monoclinic HfO2 (P2_1/c), oxygen divacancy (V_O–V_O), charge +1, spin 1/2, on the O site with 4 Hf at a mean 2.20 Å and the O site with 3 Hf at a mean 2.08 Å, about C1 symmetry, nucleus: Hf with 7 O at 2.04 to 2.25 Å, 3.39 Å from the atom with the most spin; r2SCAN on HSE06 geometries (remark: hardly checked against measurements for such a metal; the orbital term is left out, and may be large; the isotropic part lacks core polarization); isotropic ¹⁷⁷Hf hyperfine coupling a: 10.7 MHz; axial ¹⁷⁷Hf hyperfine coupling b (A∥ = a + 2b): 0.29 MHz
Si(111), with one Cl on each top Si atom, recoil ejection of SiCl from the surface, kick 25° from the outward normal at a random open azimuth to the group SiCl as a whole, which has 3 Si-Si bonds to the surface and whose Si lies 2.06 Å below the highest atom, 1.15 nm² cell at 0 K, one trajectory after a recoil of 9.819 eV; r2SCAN molecular dynamics; kinetic energy of the SiCl along the normal (at 11.27 fs): 7.12 eV; kinetic energy of the SiCl along the normal (at 21.69 fs): 5.43 eV; kinetic energy of the SiCl along the normal (at 37.35 fs): 3.46 eV; kinetic energy of the SiCl along the normal (at 54.16 fs): 2.62 eV; kinetic energy of the SiCl along the normal (at 71.31 fs): 2.21 eV; kinetic energy of the SiCl along the normal (at 92.53 fs): 1.83 eV
wurtzite AlN doped with 16.7% La on the cation sites, (0001) film, equibiaxial strain -3%, one SQS realization, cell contents Al40La8N48; DFT (r2SCAN) (remark: the same calculation in r2SCAN+rVV10 missed its lab check); optical permittivity perpendicular to c: 5.10; optical permittivity along c: 5.31
bare W(110), reaction Ru(tmm)(CO)3 → Ru(tmm)(CO)2* + CO* (Ru(tmm)(CO)3 = tricarbonyl(trimethylenemethane)ruthenium), 1.13 nm² cell, gas at 10 Pa; transition-state theory on rev-vdW-DF2//r2SCAN+rVV10 (remark: this method missed its lab check on sticking probabilities; the adsorbed molecule has a nearly broken bond; with estimated vibrations); log10 of the rate constant of the reaction from the adsorbed state in s⁻¹ (250 °C): 9.6
gas-phase reaction NH2Br → NH2 + Br; a collision-limit estimate on CCSD(T)//PBE0-D3(BJ) (remark: not checked against measurements); log10 of an upper bound on the high-pressure rate constant in s⁻¹ (200 °C): -6.8; log10 of an upper bound on the high-pressure rate constant in s⁻¹ (300 °C): -2.8; log10 of an upper bound on the high-pressure rate constant in s⁻¹ (400 °C): 0.0
dissociation of cyclo[CH(SiI2)CHCHCHCH]* into cyclo[CH(SiI)CHCHCHCH]* and I* on the Si-terminated (011) surface of MnP-type RhSi (axes b < a < c); rev-vdW-DF2 (remark: not checked against measurements); reaction energy (each species adsorbed separately): 0.07 eV
AlH adsorbed on the (110) facet of Al3Ti with Al as the terminating layer; rev-vdW-DF2; net Bader charge on the adsorbate: -0.15 e; work function change on adsorption (one adsorbate per 1.4 nm²): 0.07 eV; highest harmonic wavenumber of the adsorbate: 1835 cm-1
silicon-rich hydrogenated amorphous silicon nitride (SiN:H) with 13% H (modelled as Si52N56H16), reaction Si-Si + H2O → Si-OH + H-Si of one molecule with one Si-Si bond, at one 2.6 Å bond picked for a low transition state, with the attacked Si bonded to 2 N and 2 Si, and the leaving Si to 1 N and 3 Si at angles of 109°, 112° and 126° to the bond, at the transition state; r2SCAN+rVV10 (remark: the glass is a bond-switching model); Bader charge of the attacked Si: 2.10 e; Bader charge of the leaving Si: 0.97 e; Bader charge of the molecule's O: -1.37 e; Bader charge of the transferred H: 0.40 e
dissociation of adsorbed N₂H₄ into 2 adsorbed NH₂ on Ru(0001) at an acac precoverage of 1.9 nm⁻², 1.59 nm² cell, acac: acetylacetonate; harmonic transition-state theory on rev-vdW-DF2 (remark: this method missed its lab check on clean surfaces' barriers; any barrier to entering the layer is left out); log10 of the reaction probability per collision from the gas (300 °C, if the layer doesn't block it): 0.0
amorphous InGaZnO4 of low density (4.75 g/cm³), Ga atom (bonded to 4 O; 2.68 Å from the defect) at interstitial H (charge +1; as a hydroxyl; nearest metals Ga at 2.5 Å, Ga at 2.7 Å, In at 2.8 Å, Ga at 3.3 Å and Ga at 3.9 Å); HSE06 on r2SCAN geometries (remark: such values missed their lab check; a learned potential made the glass; includes a lasting rearrangement of the glass); quadrupole coupling C_Q of ⁷¹Ga: -27.9 MHz
Ta2C (P-3m1), cobalt diffusion via vacancies, Ta-substitutional, in a pair with V_Ta, rich limits at Δμ_i = 0 or zero vacancy formation energy, whichever is reached first, without other compounds; DFT (r2SCAN) (remark: this method missed its lab check; diffusion in real samples may be far faster); activation energy of diffusion with equilibrium vacancies (Ta-rich): 7.76 eV; activation energy of diffusion with equilibrium vacancies (C-rich): 6.66 eV
single gas-phase pair of neutral He and Ne atoms, lowest state identified, spin-unrestricted SCF; scalar-relativistic r2SCAN; expectation value of S² (0.6 Å apart): 0.00; expectation value of S² (0.7 Å apart): 0.00; expectation value of S² (0.8 Å apart): 0.00; expectation value of S² (0.9 Å apart): 0.00; expectation value of S² (1 Å apart): 0.00; expectation value of S² (1.1 Å apart): 0.00